DFT results

With B3LYP-D4/C-PCM, we obtain for the aqueous cleavage of the Si-N bond of Si(NHSiH3)2F-NHSiH3 (a cluster model of silicon nitride) by H2PO4⁻ (3 further explicit waters, etchant at 1 mol/L, associative path) (remark: this method missed its lab check; ωB97M-V's Si-N barriers are far below those from measured etch rates) a Gibbs energy rise at 25 °C (between the two points that set ωB97M-V's barrier) of 43.9 kJ/mol. With HSE06 on r2SCAN geometries, we obtain for a-SiO2 of ordinary density, built by bond switching, containing one interstitial Cu atom (net charge -1, Fermi energy at midgap, cell average over ground-state sites) (remark: not checked against measurements; the glass is a bond-switching model) a solution energy (against a free Cu atom) of 1.38 eV. With GGA-PBEsol, we obtain for the band of the antisymmetric C-H stretch of CH3 bonded to N (6 modes per cell) at the reacting site after the step Ge-H* + Hf(NEtMe)4 → Ge-Hf(NEtMe)3* + HNEtMe on Ge(100)-(2×1), with one H on each dimer atom (1.3 nm² cell) (remark: not checked against measurements; the product may have lower forms) an infrared intensity (per cell, field normal to the surface) of 23 km/mol. Calculations on the reaction Ru(tmm)(CO)3 → Ru(tmm)(CO)2* + CO* (Ru(tmm)(CO)3 = tricarbonyl(trimethylenemethane)ruthenium) at a full inhibitor layer of butanal (bound by butanal → C4H7O* + ½ H2; 3.8 per nm²), less one molecule per cell, on bare Ru(0001) (1.57 nm² cell) with rev-vdW-DF2//r2SCAN+rVV10 (remark: not checked against measurements; the inhibitors move aside, over an unknown barrier; the top may be a constrained point on the way into the layer) yield a transition-state energy (relative to the separated reactants) of 0.31 eV and a shift of the transition-state energy by the inhibitor (inhibited less uninhibited surface, each at its best site) of 3.64 eV. With r2SCAN ΔSCF on r2SCAN+rVV10 geometries, we obtain for a surface N atom (bonded to 4 Al; 2.2 Å below the surface's top heavy atom; one of 7 alike) of AlN(0001), with three F for every four top Al atoms (remark: its lab check passed, but had no case like this; the slab has an unscreened polarization field; the slab's own field lowers the top's lines by roughly 0.55 eV against the substrate's) a core-level N 1s binding-energy shift (relative to the substrate's own line) of 0.06 eV and an initial-state part of the N 1s shift (relative to the substrate's own line) of 0.05 eV. Calculations on an O atom (bonded to C, and to Al of the surface; accepting an H bond from O) of intact adsorbed acetylacetone (enol) on bare RuAl (110) substrate (at a coverage of 1.00/nm²) with r2SCAN ΔSCF on r2SCAN+rVV10 geometries (remark: its lab check passed, but had no case like this) yield a core-level O 1s binding energy (from the Fermi level, calibrated to one measured line) of 530.94 eV. With ωB97M-V/SMD//B3LYP-D4, we obtain for Si–O bond cleavage by HF in the low-k organosilicate cluster model Si(CH3)3-OSiH3 in aqueous solution (associative pathway, 3 additional explicit waters, etchant concentration 1 mol/L) (remark: this method missed its lab check) a Gibbs energy of the reactant complex relative to the separated reactants (25 °C) of 30.0 kJ/mol, a Gibbs energy of the intermediate relative to the separated reactants (adduct, 25 °C) of 106.4 kJ/mol and a Gibbs energy of the product complex relative to the separated reactants (25 °C) of 17.8 kJ/mol. Calculations on O at the Σ9 (221)[1-10] symmetric tilt grain boundary in fcc Cu (interstitially segregated, 1.3 solute atoms per square nanometre) with LAK + Landauer transport (remark: the same calculation in r2SCAN missed its lab check on pure metals' clean boundaries) yield a specific resistance added to the clean boundary's of 0.12 fΩ m², a specific resistance of 0.374 fΩ m², a mean electron reflection probability of 29.8 % and a Landauer conductance per area of 0.7974 ×10¹⁵ S/m².